First-principles data

Compound	Space group	Case	experiment	Functional	Remark	Result
AlV	P-6m2	+4.5% biaxial strain in (0001), no Poisson relaxation	-	PET-OMat-S (machine-learned potential)	-	wavenumber of the lowest-lying optical phonon at the Brillouin zone centre (negative if imaginary) 185.2 cm-1
Se2S	C2	-	-	PBE+D3(BJ)	-	wavenumber of the lowest-lying optical phonon at the Brillouin zone centre (negative if imaginary) 125.8 cm-1
2H-Ag	-	-	-	SCC-DFTB (tight binding)	-	wavenumber of the lowest-lying optical phonon at the Brillouin zone centre (negative if imaginary) 39.51 cm-1
CoCu7In4	P-3m1	-	-	PET-OMat-S (machine-learned potential)	-	wavenumber of the lowest-lying optical phonon at the Brillouin zone centre (negative if imaginary) 23.57 cm-1
SnZn3Pd3Ge	Pm	-	-	PET-OMat-S (machine-learned potential)	-	wavenumber of the lowest-lying optical phonon at the Brillouin zone centre (negative if imaginary) 45.80 cm-1
Sn3SiO8	Immm	-	-	MACE-MPA-0 (machine-learned potential)	-	wavenumber of the lowest-lying optical phonon at the Brillouin zone centre (negative if imaginary) 102.7 cm-1
rutile HfO2	P42/mnm	-3% uniaxial strain along [100]	unstrained HfO2 (phase not stated): electronic permittivity = 4 (from refractive index squared), refractive index = 1.95 (infrared)	GGA-PBEsol	-	wavenumber of the lowest-lying optical phonon at the Brillouin zone centre (negative if imaginary) 96.06 cm-1; average ε∞ 4.739; static refractive index n(0) averaged over directions 2.177
PtMoS4	P-6m2	-	-	GFN1-xTB (tight binding)	doubtful: it relaxed to a cell whose proportions differ from the given one's by over 8%	wavenumber of the lowest-lying optical phonon at the Brillouin zone centre (negative if imaginary) -111.9 cm-1